clinopyroxene MnGeO3 (001) surface, d_slab = 5.2 Å; PBEsol (remark: not the ground state); calculated band gap 0.60 eV
CaRhAsF (101) surface (space group P4/nmm, no. 129), d_slab = 10.8 Å; r2SCAN; calculated band gap 0.00 eV
Ga2PSb (space group C2/m), (010) surface, 5.5 Å film; HSE06; calculated band gap 0.00 eV
intermetallic Zr6FeSn2 (space group P-62m, no. 189); PBEsol+DMFT; calculated band gap 0.00 eV